Calculated properties

crystal & space group & theory & result \\
\hline
Bi$_2$Pt$_2$Sr & P2$_1$/m & r²SCAN+rVV10 & d$_{NN}$(Pt–Bi) 2.72 Å; d$_{NN}$(Sr–Pt) 3.14 Å \\
CaGaIr$_2$La & Imm2 & r2SCAN & average Bader charge of Ca 1.36 e; average Bader charge of La 1.41 e; average Bader charge of Ir -1.46 e; average Bader charge of Ga 0.16 e \\
K2Mo2O7 & P-1 & r2SCAN & elastic constant C$_{24}$ -12.0 GPa; elastic constant C$_{25}$ -2.7 GPa; elastic constant C$_{26}$ 3.3 GPa; elastic constant C$_{34}$ -1.8 GPa; elastic constant C$_{35}$ 3.5 GPa; elastic constant C$_{36}$ 5.3 GPa \\
InPRh$_2$ & Pmmn & r2SCAN & number of 3p electrons per phosphorus atom in filled states 3.2; phosphorus 3p band centre (filled states only, Fermi level at zero) -5.73 eV \\
Bi$_3$OSr$_6$ & Cmc2$_1$ & r²SCAN+rVV10 & elastic shear modulus 11.0 GPa; Young's modulus 29.0 GPa; Poisson ratio 0.32; ρ 4.96 g/cc; bulk modulus B 27.3 GPa; universal elastic anisotropy index 0.24 \\
Co$_2$TeY$_2$ & P6$_3$/mmc & r2SCAN & ħω_p 2.20 eV; RMS Fermi velocity 3.15 ×10⁵ m/s; interconnect figure of merit ρλ 36.1 ×10⁻¹⁶ Ω m²; smallest intraband plasma frequency 0.37 eV; ω$_p$,max 2.69 eV; product of resistivity and electron mean free path along the most favourable axis 24.5 ×10⁻¹⁶ Ω m² \\
Ba$_3$N$_6$Th$_2$U & C2/m & r2SCAN & total DOS at the Fermi energy calculated with SOC 0.22 per eV per atom \\
trirutile NiO$_6$Ta$_2$ & - & r²SCAN+U shifted to the HSE06 gap & direct absorption edge (α = 1 μm⁻¹) 4.66 eV; theoretical absorption onset relative to the band gap 0.24 eV; direct absorption edge (α = 10 μm⁻¹) 4.90 eV; direct absorption coefficient at 589 nm 0.00 per μm; theoretical maximum power conversion efficiency of a 0.5 μm thick solar cell from direct absorption 0.0 % \\
Cs$_3$F$_6$Li$_2$ & I4/mmm & r2SCAN & ħω_p 1.35 eV; RMS Fermi velocity 1.82 ×10⁵ m/s; interconnect figure of merit ρλ 50.7 ×10⁻¹⁶ Ω m²; smallest intraband plasma frequency 0.07 eV; ω$_p$,max 1.65 eV; product of resistivity and electron mean free path along the most favourable axis 33.9 ×10⁻¹⁶ Ω m² \\
C$_7$H$_4$CuNS$_2$ & I-4 & r²SCAN+rVV10 & electron effective mass in the ab plane 8.7 m_e; electron effective mass along [001] 4.9 m_e \\
BaMg$_3$Rh$_2$ & P6/mmm & r2SCAN & wavelength of the dip in R(λ) 620 nm; reflectivity at the dip 42 % \\
Ir$_2$MnRh & P4/mmm & r2SCAN & average Bader charge of Mn 1.00 e; average Bader charge of Rh -0.14 e; average Bader charge of Ir -0.43 e \\
O$_{24}$P$_6$SnW$_3$ & P1 & r²SCAN+U & number of 3p electrons per phosphorus atom in filled states 1.0; DOS-weighted average of E − E$_{VBM}$ over occupied P 3p states -7.22 eV; number of 2p electrons per oxygen atom in filled states 5.0; DOS-weighted average of E − E$_{VBM}$ over occupied O 2p states -4.97 eV \\
AlPd$_4$ZnZr$_2$ & P-3m1 & r2SCAN & ΔE$_f$ -0.76 eV/atom \\
Ag$_3$Al$_2$Mg & P4/mmm & r2SCAN & V/N 16.7 Å3/atom \\
TlSrTiCl6 & Cc & r²SCAN+U+rVV10 shifted to the HSE06 gap & refractive index n (λ → ∞) 1.91; ε$_{inf}$ 3.65; index of refraction at 589 nm 1.96; long-wavelength birefringence 0.046; birefringence at 589 nm 0.050; direct absorption edge (α = 1 μm⁻¹) 2.81 eV \\